First-principles data

Calculations on a (11$\bar{2}$0) slab of MgSc$_2$MnO$_6$ (magnesium scandium manganese oxide) (R$\bar{3}$) (10.5 Å thick layer) with r2SCAN yield an electron affinity of 4.28 eV.
Calculations on an isolated sheet of InGa$_3$Se$_4$ (indium gallium selenide) (Cm) (2-layer slab) with r²SCAN+D4 (remark: doubtful) yield an electron affinity of 4.10 eV.
Calculations on a (0 1 0) slab of RbKSe$_5$ (rubidium potassium selenide) (Cm) (8.4 Å thick layer) with HLE16 yield an electron affinity of 4.28 eV.
With PBEsol, we obtain for a (0 1 0) slab of Ga$_5$P$_2$Sb$_3$ (Imm2) (10.3 Å thick layer) an electron affinity of 4.34 eV.
With HSE06, we obtain for a (11$\bar{2}$0) slab of In$_2$AlNAs$_2$ (P3m1) (3.9 Å thick layer) an electron affinity of 3.47 eV.
With HSE06, we obtain for the (11-20) surface of Cs3K2AuAs2 (R-3m) (14.9 Å film) an electron affinity of 1.69 eV.
Calculations on an isolated sheet of CaMgP$_2$Se$_6$ with r²SCAN-L yield an electron affinity of 3.95 eV.
With HSE06@PBE, we obtain for an isolated sheet of WMoSSe$_3$ (Pm) (1 monolayer) (remark: doubtful) an electron affinity of 3.65 eV.